Computed values

bare Ru(0001) versus amorphous SiO2 with 4.1 Si-CH3 per nm², initial uptake of RuO4 with no inhibitor, p_precursor = 10 Pa by transition-state theory on optB88-vdW//r2SCAN+rVV10 (no better than guessing on published processes) (remark: r2SCAN+rVV10 missed its lab check on sticking probabilities; first steps on ideal surfaces, not a film's selectivity; one patch of a glass that a learned potential made; the slab may have a lower form; this approach missed its lab check on selectivity; uptake on Ru(0001) may be too high; uptake on methylated SiO2 may be too low) => log10 of the uptake rate on Ru(0001) over that on methylated SiO2 (150 °C) 12.7, log10 of the uptake rate on Ru(0001) over that on methylated SiO2 (250 °C) 11.0, log10 of the uptake rate on Ru(0001) over that on methylated SiO2 (350 °C) 10.1